DFT results

According to DFT (r2SCAN), interstitial H near the interface of orthorhombic Hf0.5Zr0.5O2(100) on amorphous Al2O3 (1.4 Å into the amorphous Al2O3 from interface 1, bonded to 1 O at charge +1, bonded to 1 Hf + 1 Zr at charge -1) (remark: one site in one model; its depth differs with its charge; the same calculation in HSE06 missed its lab check) has an ε(+1/-1) above the valence band of orthorhombic-phase Hf0.5Zr0.5O2 of 3.43 eV.